crystal & method & remark & result \\
\hline
cubic titanium nitride (100) on top of 4H silicon carbide (10$\bar{1}$0) & r²SCAN+rVV10 & this method failed a lab check: work of separation & ideal work of separation (W$_{sep}$) 1.90 J/m^2 \\
rhombohedral indium monoselenide (0001) on top of trigonal magnesium antimonide (01$\bar{1}$1), lattice match 4 & r²SCAN+rVV10 & - & ideal work of separation (W$_{sep}$) 0.138 J/m^2; shortest distance across the interface 3.52 Å; interface dipole barrier 0.124 eV \\
P63/mmc WS2(0001) on P63/mmc MoSe2(0001), fit 2 & r²SCAN+rVV10 & - & ideal work of separation (W$_{sep}$) 0.307 J/m^2; shortest distance across the interface 3.43 Å; interface dipole barrier 0.0256 eV \\
orthorhombic AuSn$_{4}$(010) on top of B1 cadmium oxide (100) & r²SCAN+rVV10 & this method failed a lab check: work of separation & ideal work of separation (W$_{sep}$) 0.940 J/m^2 \\
Fm-3m HfC(100) on I4/mcm Hf2Si(001) & r²SCAN+rVV10 & - & ideal work of separation (W$_{sep}$) 3.63 J/m^2; shortest distance across the interface 2.30 Å; contact potential V$_{c}$ -0.126 eV \\
hexagonal molybdenum monocarbide (11$\bar{2}$0) on top of rhombohedral aluminum fluoride (10$\bar{1}$1) & r²SCAN+rVV10 & this method failed a lab check: work of separation & ideal work of separation (W$_{sep}$) 0.942 J/m^2 \\
potassium(110) deposited on baddeleyite-type hafnium oxide ($\bar{1}$11) & r²SCAN+rVV10 & this method failed a lab check: a work of adhesion's change between two substrates & separation work 0.490 J/m^2; metal–substrate work of adhesion W$_{a}$ (not exceeding 2σ_metal) 0.265 J/m^2; θ$_{c}$ 0 ° \\
Pm-3m YZn(110) on P-4m2 AlInAs2(100) [zincblende (110)] & r²SCAN+rVV10 & this method failed a lab check: work of separation & ideal work of separation (W$_{sep}$) 1.78 J/m^2 \\
Pm-3m LaPd3(111) on P63/mmc LiNbO2(0001) & r²SCAN+rVV10 & this method failed a lab check: work of separation & ideal work of separation (W$_{sep}$) 1.59 J/m^2 \\
rhombohedral gallium oxide (01$\bar{1}$2) on top of cubic zinc sulfide (110) & r²SCAN+rVV10 & - & ideal work of separation (W$_{sep}$) 0.545 J/m^2; shortest distance across the interface 2.00 Å; interface dipole barrier -0.857 eV \\
Ba(110) on Al-ended V2AlC(0001) (211 MAX structure) & r²SCAN+rVV10 & - & separation work 1.48 J/m^2; metal–substrate work of adhesion W$_{a}$ (not exceeding 2σ_metal) 0.798 J/m^2; θ$_{c}$ 0 °; interfacial distance 2.87 Å \\
hexagonal ruthenium(0001) on top of tetragonal Mn$_{2}$Au(110) & r²SCAN+rVV10 & - & ideal work of separation (W$_{sep}$) 4.42 J/m^2; shortest distance across the interface 2.67 Å; contact potential V$_{c}$ 0.338 eV \\